DFT results

With r2SCAN+U, we obtain for FeAl2CrO6 [#146] a density of 4.65 g/cm³ and an energy above competing phases of 25 meV/atom. Calculations on Pd6Si2P [#174] with r2SCAN yield a density of 9.42 g/cm³, a cohesive energy of 4.78 eV/atom and a states at Fermi level of 0.18 per eV per atom. With a learned potential, on a structure that the potential relaxed and DFT didn't, we obtain for AgZnF4 [#12] a volume by a learned potential, on a structure that it relaxed and DFT didn't of 14.54 Å³ per atom, a formation energy by a learned potential, on a structure that it relaxed and DFT didn't of -1.787 eV per atom and an energy above rivals by a learned potential, on a structure that it relaxed and DFT didn't of 86 meV per atom. Calculations on YTiBSe [P63mc] with PBE yield a bulk modulus of 103 GPa. With r2SCAN+rVV10, we obtain for Be11C4N2 [P-4m2] a shear modulus of 151 GPa and a Young's modulus of 364 GPa. Calculations on Rb3Mn4Fe2Sb6 [C2/m] with r2SCAN yield a formation energy of -0.33 eV/atom. Calculations on Cs2HfF6 [#225] with r2SCAN yield a density of 4.72 g/cm³, an energy above competing phases of 32 meV/atom and a cohesive energy of 5.13 eV/atom. With r2SCAN+U, we obtain for Co2As2O7 [#162] a formation energy of -1.40 eV/atom. Calculations on Ti5CrSi4 [P4/m] (no spin) with r2SCAN yield a density of 4.60 g/cm³, a cohesive energy of 5.24 eV/atom and a states at Fermi level of 0.48 per eV per atom. With r2SCAN+U, we obtain for Cr3F7 [P-1] a density of 3.07 g/cm³ and an energy above competing phases of 59 meV/atom. Calculations on BaI2 [#62] with r2SCAN+rVV10 yield a formation energy of -2.06 eV/atom. Experiment gives it a formation enthalpy of -2.09 eV/atom (PbCl2 type). With r2SCAN+rVV10, we obtain for Cs2RbAg3Sb2 [#166] a volume of 35.6 Å³/atom. With PBE, we obtain for YCuTe2 [P3m1] a formation energy of -0.90 eV/atom. Calculations on Li2ZnTiO4 [#82] with HSE06 yield a magnetic moment of 0.00 μB/atom. With PBE, we obtain for Mo2SbS2 [#11] a bulk modulus of 79 GPa. Calculations on Na2H(OH) [#31] with PBE yield a calculated band gap of 3.59 eV.